DFT results

crystal & system & method & remark & C_Q (e²qQ/h) of ¹⁷O [MHz] & electric field gradient asymmetry parameter \\
\hline
low-density a-InGaZnO$_{4}$ (ρ = 5.24 g/cm³) & O atom (bonded to 1 Ga and 2 Zn; to 1 In, 1 Ga and 1 Zn without the defect; 3.29 Å from the defect) at an O vacancy holding one H (charge -1; as H on metal; the missing O was bonded to 1 In, 1 Ga and 1 Zn; nearest metals In at 1.5 Å, Ga at 1.7 Å, Zn at 1.9 Å, Zn at 3.4 Å and Zn at 3.4 Å) & r2SCAN & such values missed their lab check; a learned potential made the glass; metals trap two of the electrons, and in HSE06 such forms are almost never as stable as charge +1 & -4.27 & 0.57 \\